Simulation summary

* Sc6P2As3Sb in C2/m, Ge-for-P substitution, substituted fraction x = 1/6: DFT-PBEsol (remark: doubtful: it relaxed to a cell whose proportions differ from the given one's by over 8%) N(E) within ~0.4 eV of EF 0.222 states/eV per atom
* (010)-oriented LuSeO3F surface in P21/m, d_slab = 3.4 Å: DFT-HSE06 γ_surf 0.56 J m⁻²
* (110)-oriented CoFe surface in Pm-3m, d_slab = 5.9 Å: DFT-PBEsol N(E) within ~0.2 eV of EF 0.735 states/eV per atom, spin polarization P close to the Fermi level -61.77 %, highest spin moment of any atom 2.834 Bohr magnetons, E_MAE (easy axis > 0) 0.008 meV per atom, E_MCA/A of the film (> 0 for easy axis) 0.072 mJ/m², orbital moment m_orb of the most strongly magnetic element 0.058 Bohr magnetons
* AgIn5Te8 in P-42m, Se substituting for Te (next to 1 Ag and 2 In), 1 in 16: DFT-r2SCAN substitution energy -0.27 eV
* (11-20)-oriented MgSc2MnO6 surface in R-3, d_slab = 5.3 Å: DFT-r2SCAN highest spin moment of any atom 2.520 Bohr magnetons
* TaOsSb, (110) film, about 13 Å thick (on the ordered crystal's own axes), with As for the outermost Sb: DFT-PBEsol workfunction 4.27 eV
* Ga4Al3N7 in Cm, neutral Al-on-Ga antisite (site 4 of 4), supercell of 28 atoms: r²SCAN+D3(BJ) calculated max. energy gap near EF 3.368 eV, calculated energy gap between occupied and unoccupied states 3.368 eV
* (010)-oriented TiGeN2O surface in Cc, d_slab = 9.0 Å: HISS calculated lowest direct bandgap 3.765 eV
* YRuIn5 in P4/mmm, neutral Ru vacancy, 28-atom cell, from the pure elements: DFT-PBEsol defect formation enthalpy ΔHf 0.47 eV
* (100)-oriented LaSnSe surface in P4/nmm, d_slab = 16.7 Å: DFT-HSE06 (remark: doubtful: it includes the strain energy of another functional's geometry) γ_surf 0.85 J m⁻²
* Pb3CdS2Se2 in R-3m: DFT-PBEsol calculated lowest direct bandgap 0.493 eV
* Mg2VO4 in Fd-3m, Ag substituting for Mg, 1 in 8: optB88-vdW N(E) within ~0.4 eV of EF 0.343 states/eV per atom, spin polarization P close to the Fermi level 95.52 %, cell spin magnetic moment 3 Bohr magnetons, highest spin moment of any atom 0.880 Bohr magnetons
* (001)-oriented AlSiP3 surface in Pnma, d_slab = 6.1 Å: DFT-PBEsol VBM depth below vacuum 5.17 eV
* (010)-oriented Sr4GaBi surface in C2/c, d_slab = 14.7 Å: DFT-r2SCAN mean nearest-neighbour distance 3.304 Å, slab thickness between the outermost nuclei 12.40 Å, minimum atomic pair distance r_min 3.251 Å
* (001)-oriented IrSbP surface in P21/c, d_slab = 11.5 Å: DFT-HSE06 calculated energy band gap 0.00 eV
* Mg2Cd4Se3Te3 in Cm, Sb-for-Mg substitution (next to 3 Se and 1 Te), substituted fraction x = 1/6: DFT-PBEsol substitution energy 3.26 eV
* (110)-oriented Mg4ZnSn3 surface in P4/mmm, d_slab = 9.1 Å: DFT-PBEsol workfunction 3.85 eV
* (001)-oriented CsKO surface in C2/m, d_slab = 13.5 Å: DFT (LDA) (remark: doubtful: it includes the strain energy of another functional's geometry) γ_surf 0.30 J m⁻²
* La2Rh4AgSn3 in C222, Sb-for-Sn substitution (8-fold site), substituted fraction x = 1/9: r²SCAN+SOC N(E) within ~0.4 eV of EF 0.569 states/eV per atom
* tritin tetroxide in P21/c: DFT (LDA) conduction-band effective mass 0.54 m_e
* (11-20)-oriented Rb4SSe surface in R-3m, d_slab = 11.0 Å: DFT-r2SCAN electron affinity (EA) 1.34 eV
* Ti2Mo2S7Te in P3m1, neutral Mo-on-Ti antisite (6-fold site), 36-atom cell: r²SCAN+D3(BJ) average outward displacement of the defect's nearest neighbors -0.019 Å, largest displacement magnitude among host-lattice atoms 0.031 Å
* Sb6S4Se2Te3 in Cm, two-dimensional structure, 1 monolayer: rVV10 conduction-band effective mass 0.12 m_e
* YSc3In3N7 in Cm, Hg-for-In substitution (site 2 of 3), substituted fraction x = 1/9: r²SCAN+D3(BJ) calculated max. energy gap near EF 1.790 eV, calculated energy gap between occupied and unoccupied states 0.000 eV